AlGaP2 (P3m1), 2 + 2 superlattice
functional: GFN1-xTB (tight binding)
average volume per atom: 22.0 Å³/atom

monoclinic PbSnSi$_2$CGe$_3$ (#6), m/n superlattice, m = 2, n = 2
functional: SCAN
remark: doubtful
near-Fermi-level density of states (DOS, window half-width ≈ 0.4 eV): 0.192 states/eV per atom

tetragonal Ga$_3$As$_2$Bi (#119)
functional: PBE
a-axis lattice constant: 4.232 Å
length of lattice vector c: 17.94 Å
density: 5.871 g/cc
mean nearest-neighbour (NN) spacing: 2.563 Å
mean nearest-neighbour (NN) distance of bismuth for a coordination number of 4: 2.715 Å

orthorhombic BaLi$_2$Si (#59)
functional: PBE
near-Fermi-level density of states (DOS, window half-width ≈ 0.4 eV): 0.201 states/eV per atom

MoS$_2$, 2D sheet, bilayer, 180° twist, S on top of Mo
functional: r2SCAN
calculated E$_g$^dir: 1.867 eV

PtClBr, sheet, two layers, parallel, Br over Cl
functional: PBE+D3(BJ)
remark: doubtful
electron work function: 5.20 eV

Sb4S2TeSeI4 (Pm), 1 + 1 superlattice
functional: PBE0@PBE
calculated band gap: 2.32 eV

MoTe2, sheet, two layers, parallel, Te over a hollow
functional: optB88-vdW
calculated band gap: 0.99 eV

monoclinic PdNiCo$_2$Si$_3$Ge (#6), m/n superlattice, m = 1, n = 1
functional: WC
near-Fermi-level density of states (DOS, window half-width ≈ 0.4 eV): 0.391 states/eV per atom

BiSbSeTe$_2$, 2D sheet, bilayer, 180° twist, Te on top of Se
functional: PBE+D3(BJ)
a-axis lattice constant: 4.211 Å
mean nearest-neighbour (NN) spacing: 3.007 Å
thickness d from the bottommost to the topmost atom: 17.22 Å
centre-to-centre interlayer spacing: 10.05 Å

bct Sn (I4/mmm)
functional: PBE
product of resistivity and electron mean free path along the c direction: 6.858 10⁻¹⁶ Ω m²

Mn6AgZnCN (P4/mmm), 2 + 2 superlattice
functional: PET-OMat-S (machine-learned potential)
bulk elastic modulus: 91 GPa

tetragonal Mo$_4$Nb$_2$WNi (#123), m/n superlattice, m = 1, n = 1
functional: r2SCAN
calculated band gap: 0.00 eV

NaCl-type CaSe
functional: GW (G0W0@PBEsol)
calculated band gap: 3.54 eV
lab value: band gap = 3.85 eV (NaCl type, single crystal, 2 K, indirect, X conduction band to Gamma valence band)

orthorhombic LaTeCl (#62)
functional: PBE
formation enthalpy: -1.99 eV atom⁻¹

FeBr$_2$, 2D sheet, bilayer, 180° twist, Br above subsurface Br
functional: LDA
magnetic moment per atom: 1.33 Bohr magnetons per atom